Calculated properties

An O atom (of a hydroxyl; neighbours Zn at 1.89 Å (which has 4 O), Zn at 1.93 Å (4 O); H at 0.977 Å; 0.98 Å from the defect) at interstitial H (charge +1; as a hydroxyl; nearest metals Zn at 2.4 Å, Zn at 2.5 Å, Zn at 2.6 Å, In at 2.8 Å and In at 3.6 Å) in amorphous oxide with a metal composition of In:Ga:Zn = 4:2:3 (1 eV broadening, energies calibrated against the measured ZnO peak) was studied in r2SCAN with a full core hole (remark: not checked against measurements; a learned potential made the glass; includes a lasting rearrangement of the glass), where its O K-edge absorption cross section at the 1st of 2 peaks equals 1.41 Mb and its maximum cross-section σ_max of O K-edge absorption peak 2 of 2 equals 0.48 Mb.